Computed values

When monoclinic HfO2, space group P21/c, doped with iron (6.25% of cation sites) and containing 1.56% compensating oxygen vacancies (zero stress, one Hf30Fe2O63 special quasirandom structure (SQS)) is calculated with HSE06 hybrid DFT (remark: not checked against measurements), the calculated band gap (counting any defect levels) is 3.77 eV. When Zr-doped polar orthorhombic HfO2 (Pca2₁) with Zr on 75% of cation sites (zero stress, one Zr24Hf8O64 special quasirandom structure (SQS)) is calculated with HSE06 on r2SCAN+rVV10 geometries, the calculated band gap (counting any defect levels) is 5.61 eV. We ran r2SCAN+rVV10 on cerium-doped tetragonal-phase HfO2 (P42/nmc), doping level 6.25% of cation sites (epitaxially strained to the (001) plane of the polar phase at +2% biaxial strain, in its own lowest-energy orientation, single Hf30Ce2O64 SQS) (remark: not checked against measurements; the tetragonal cell is distorted, and is tetragonal only on average) and found that its calculated band gap (counting any defect levels) is 2.57 eV. When wurtzite ZnO with 25% Mg on the cation sublattice, the Mg atoms occupying only every other basal plane (Zn36Mg12O48 periodic cell, no epitaxial constraint, relaxed lattice) is calculated with r2SCAN+rVV10 (remark: the same calculation in HSE06 missed its lab check), the calculated band gap (counting any defect levels) is 1.76 eV. We ran HSE06 on r2SCAN+rVV10 geometries on wurtzite AlN with Lu on 8.33% of the cation sites ((0001) film at -1% biaxial strain, one quasi-random Al44Lu4N48 cell) (remark: this method missed its lab check) and found that its calculated band gap (counting any defect levels) is 5.27 eV. We ran HSE06 on r2SCAN+rVV10 geometries on w-GaN:La with La at 8.33% of cation sites ((0001) thin film, +2% epitaxial strain, one Ga44La4N48 SQS supercell, lowest unconstrained path found for ferroelectric switching of 48 f.u.) and found that its calculated band gap (at the transition state) is 2.59 eV. We ran r2SCAN+rVV10 on Si-doped antipolar orthorhombic Pbca Hf0.5Zr0.5O2 with 6.25% of the cation sites occupied by Si (epitaxially strained to the (001) plane of the polar phase at +2% biaxial strain, in its own lowest-energy orientation, single Hf15Zr15Si2O64 SQS) (remark: not checked against measurements) and found that its calculated band gap (counting any defect levels) is 4.14 eV. We ran DFT-LDA on wurtzite Ga0.75Sc0.25N with Gd on 8.33% of the cation sites (stress-free, one quasi-random Ga32Sc12Gd4N48 cell) (remark: the same calculation in HSE06 missed its lab check; 4f levels left out) and found that its calculated band gap (counting any defect levels) is 2.37 eV. When a (110)-oriented SrTiO3/SrZrO3 perovskite superlattice (1 + 1 cation layers per period, relaxed at zero stress, P21) is calculated with DD-PBE0 on r2SCAN+rVV10 geometries (remark: not checked against measurements), the calculated band gap is 4.65 eV. When the 180° domain wall parallel to (31-40) in SiC (wurtzite, P6_3mc) (at +2% biaxial strain transverse to the polar axis, IDB* domain wall, kink-to-kink distance 3½ cells, step carried by the kinks already present) is calculated with r2SCAN+rVV10 (remark: not checked against measurements; small changes of the gap are unreliable), the calculated band gap (of a single domain, on the supercell's k-mesh) is 2.82 eV, the calculated band gap (with the walls, on the supercell's k-mesh) is 2.74 eV, the valence band edge relative to a single domain's is 0.11 eV and the conduction band edge relative to a single domain's is 0.03 eV. We ran HSE06 on r2SCAN+rVV10 geometries on the anatase polymorph of TiO2 with 1 Y and 1 Sb incorporated substitutionally at Ti sites for every 8 formula units (most stable arrangement identified, P1 cell fully relaxed at 0 GPa) (remark: not checked against measurements) and found that its calculated band gap is 3.81 eV. When w-GaN:In with In at 8.33% of cation sites ((0001)-oriented film at +1% biaxial strain, single Ga44In4N48 special quasirandom structure) is calculated with HSE06 on r2SCAN+rVV10 geometries (remark: this method missed its lab check), the calculated band gap (counting any defect levels) is 2.84 eV. We ran HSE06 on r2SCAN+rVV10 geometries on germanium-doped tetragonal-phase Hf0.5Zr0.5O2 (P42/nmc), doping level 6.25% of cation sites (epitaxially strained to the (111) plane of the polar phase at +2% biaxial strain, in its own lowest-energy orientation, single Hf15Zr15Ge2O64 SQS) (remark: not checked against measurements; the tetragonal cell is distorted, and is tetragonal only on average) and found that its calculated band gap (counting any defect levels) is 5.87 eV. We ran HSE06 on r2SCAN+rVV10 geometries on Mg/Si co-substituted GaN in the layered hexagonal phase, kept flat, with cation-site fractions of 16.7% and 16.7%, respectively (zero stress, one Ga32Mg8Si8N48 special quasirandom structure (SQS)) (remark: this method missed its lab check) and found that its calculated band gap (counting any defect levels) is 2.80 eV. We ran HSE06 on r2SCAN+rVV10 geometries on La- and Ta-codoped o-HfO2 (Pca2₁), La at 3.12% and Ta at 3.12% of the cation sublattice (at zero stress, one Hf30LaTaO64 SQS realization, spatially uniform switching, roles of polar and spacer layers exchanged) (remark: another path to the same state is lower) and found that its calculated band gap (at the transition state) is 5.74 eV. When HfO2, antipolar o-phase (Pbca), Si on 3.12% of cation sites, 1.56% of O sites vacant and uncompensated (zero stress, one Hf31SiO63 special quasirandom structure (SQS)) is calculated with r2SCAN+rVV10 (remark: not checked against measurements), the calculated band gap (counting any defect levels) is 2.55 eV. We ran r2SCAN+rVV10 on polar Pca2₁ ZrO2 containing Y on 18.8% of cation sites together with compensating O-site vacancies on 4.69% of O sites (zero stress, one Zr26Y6O61 special quasirandom structure (SQS)) (remark: not checked against measurements; the polar phase is strongly distorted; a more distorted form of the stress-free polar phase is lower) and found that its calculated band gap (counting any defect levels) is 3.91 eV. We ran r2SCAN meta-GGA on monoclinic ZrO2, space group P21/c, doped with lanthanum (18.8% of cation sites) and containing 4.69% compensating oxygen vacancies (zero stress, one Zr26La6O61 special quasirandom structure (SQS)) (remark: not checked against measurements) and found that its calculated band gap (counting any defect levels) is 4.18 eV. We ran HSE06 hybrid DFT on ZrO2 in the tetragonal P42/nmc structure with Er replacing 6.25% of the cations, charge-balanced by vacancies on 1.56% of the O sites (zero stress, one Zr30Er2O63 special quasirandom structure (SQS)) (remark: not checked against measurements; 4f levels left out) and found that its calculated band gap (counting any defect levels) is 5.68 eV. When Li/Ga co-substituted ZnO in the layered hexagonal phase, kept flat, with cation-site fractions of 8.33% and 8.33%, respectively (zero stress, one Zn40Li4Ga4O48 special quasirandom structure (SQS)) is calculated with HSE06 on r2SCAN+rVV10 geometries (remark: this method missed its lab check), the calculated band gap (counting any defect levels) is 2.51 eV. When tetragonal (P42/nmc) ZrO2 with Si on 6.25% of the cation sites (clamped to the polar phase's (111) plane at +3% biaxial strain, in its own lowest orientation, one quasi-random Zr30Si2O64 cell) is calculated with HSE06 on r2SCAN+rVV10 geometries (remark: not checked against measurements; the tetragonal cell is distorted, and is tetragonal only on average), the calculated band gap (counting any defect levels) is 5.58 eV. When TiO2 (rutile) ((100) film strained 50% of the way to the lattice of IrO2, space group Pnn2) is calculated with HSE06 on r2SCAN+rVV10 geometries (remark: not checked against measurements; functionals give different space groups), the calculated band gap is 3.50 eV. When w-Al0.67Sc0.33N with 6.25% Si and 2.08% compensating vacancies on the cation sublattice (zero stress, one Al28Sc16Si3N48 special quasirandom structure (SQS)) is calculated with HSE06 hybrid DFT (remark: this method missed its lab check), the calculated band gap (counting any defect levels) is 3.76 eV. When polar orthorhombic (Pca21) Hf0.5Zr0.5O2 with Ti on 6.25% of the cation sites ((111) film at +2% biaxial strain, one quasi-random Hf15Zr15Ti2O64 cell) is calculated with DFT-LDA (remark: not checked against measurements), the calculated band gap (counting any defect levels) is 2.99 eV.